First-principles data

compound & space group & functional & result \\
\hline
fluorite-type PtGa2 & Fm-3m & r2SCAN+rVV10 & elongation of the equilibrium shape 1; flatness of the equilibrium shape 1; share of the equilibrium shape on its main form of face 52 %; mean surface energy of the equilibrium shape 1.291 J/m²; formation energy of a 5 nm particle -0.434 eV per atom; sphericity of the equilibrium shape 0.93 \\
ZrTe5 & #63 & r2SCAN+rVV10 & elongation of the equilibrium shape 1.51; flatness of the equilibrium shape 2.71; share of the equilibrium shape on its main form of face 47 %; mean surface energy of the equilibrium shape 0.28 J/m²; formation energy of a 5 nm particle -0.478 eV per atom; sphericity of the equilibrium shape 0.74 \\
BaSi2 & P6/mmm & DFT-r2SCAN & elongation of the equilibrium shape 1.48; flatness of the equilibrium shape 1; share of the equilibrium shape on its main form of face 56 %; mean surface energy of the equilibrium shape 0.39 J/m²; formation energy of a 5 nm particle -0.314 eV per atom; sphericity of the equilibrium shape 0.91 \\
La3Ir4Ge4 & #71 & r2SCAN+rVV10 & elongation of the equilibrium shape 1.07; flatness of the equilibrium shape 1.049; mean surface energy of the equilibrium shape 1.51 J/m²; formation energy of a 5 nm particle -0.673 eV per atom; sphericity of the equilibrium shape 0.95 \\
As2Te2Se & #166 & r2SCAN+D4 & elongation of the equilibrium shape 1; flatness of the equilibrium shape 1.81; share of the equilibrium shape on its main form of face 39 %; mean surface energy of the equilibrium shape 0.22 J/m²; formation energy of a 5 nm particle 0.007 eV per atom; sphericity of the equilibrium shape 0.87 \\
Na3AlSe3 & P21/c & r2SCAN+rVV10 & elongation of the equilibrium shape 1.12; flatness of the equilibrium shape 1.03; share of the equilibrium shape on its main form of face 26 %; mean surface energy of the equilibrium shape 0.40 J/m²; formation energy of a 5 nm particle -1.199 eV per atom; sphericity of the equilibrium shape 0.92 \\
Ba8AgGa2 & #12 & r2SCAN+rVV10 & elongation of the equilibrium shape 1.07; flatness of the equilibrium shape 1.03; share of the equilibrium shape on its main form of face 13 %; mean surface energy of the equilibrium shape 0.49 J/m²; formation energy of a 5 nm particle -0.062 eV per atom; sphericity of the equilibrium shape 0.96 \\
CrB4 & #58 & DFT-r2SCAN & elongation of the equilibrium shape 1.19; flatness of the equilibrium shape 1.223; share of the equilibrium shape on its main form of face 48 %; mean surface energy of the equilibrium shape 2.96 J/m²; formation energy of a 5 nm particle -0.093 eV per atom; sphericity of the equilibrium shape 0.90 \\
Zr2Ag & #139 & DFT-r2SCAN & elongation of the equilibrium shape 1; flatness of the equilibrium shape 1.24; share of the equilibrium shape on its main form of face 39.5 %; mean surface energy of the equilibrium shape 1.66 J/m²; formation energy of a 5 nm particle 0.180 eV per atom; sphericity of the equilibrium shape 0.95 \\
Ca8In3 & #2 & DFT-r2SCAN & elongation of the equilibrium shape 1.02; flatness of the equilibrium shape 1.066; share of the equilibrium shape on its main form of face 19 %; mean surface energy of the equilibrium shape 0.62 J/m²; formation energy of a 5 nm particle -0.257 eV per atom; sphericity of the equilibrium shape 0.93 \\
BeSO4 & #82 & DFT-r2SCAN & elongation of the equilibrium shape 1.14; flatness of the equilibrium shape 1; share of the equilibrium shape on its main form of face 62 %; mean surface energy of the equilibrium shape 0.59 J/m²; formation energy of a 5 nm particle -1.922 eV per atom; sphericity of the equilibrium shape 0.901 \\
Zr4PbC2 & #63 & DFT-r2SCAN & elongation of the equilibrium shape 1.04; flatness of the equilibrium shape 1.001; share of the equilibrium shape on its main form of face 48 %; mean surface energy of the equilibrium shape 1.58 J/m²; formation energy of a 5 nm particle -0.467 eV per atom; sphericity of the equilibrium shape 0.90 \\
ZrTiIr & #74 & DFT-r2SCAN & elongation of the equilibrium shape 1.01; flatness of the equilibrium shape 1.06; share of the equilibrium shape on its main form of face 31 %; mean surface energy of the equilibrium shape 2.351 J/m²; formation energy of a 5 nm particle -0.518 eV per atom; sphericity of the equilibrium shape 0.97 \\
Sm3ThAs4 & #65 & r2SCAN+rVV10 & elongation of the equilibrium shape 1.02; flatness of the equilibrium shape 1.002; share of the equilibrium shape on its main form of face 67 %; mean surface energy of the equilibrium shape 0.92 J/m²; formation energy of a 5 nm particle -1.571 eV per atom; sphericity of the equilibrium shape 0.81 \\
Ca4RhSn & #15 & r2SCAN+rVV10 & elongation of the equilibrium shape 1.08; flatness of the equilibrium shape 1.15; share of the equilibrium shape on its main form of face 29 %; mean surface energy of the equilibrium shape 0.70 J/m²; formation energy of a 5 nm particle -0.343 eV per atom; sphericity of the equilibrium shape 0.93 \\
Li2CuGe & #216 & r2SCAN+rVV10 & elongation of the equilibrium shape 1; flatness of the equilibrium shape 1; share of the equilibrium shape on its main form of face 98 %; mean surface energy of the equilibrium shape 0.844 J/m²; formation energy of a 5 nm particle -0.228 eV per atom; sphericity of the equilibrium shape 0.86 \\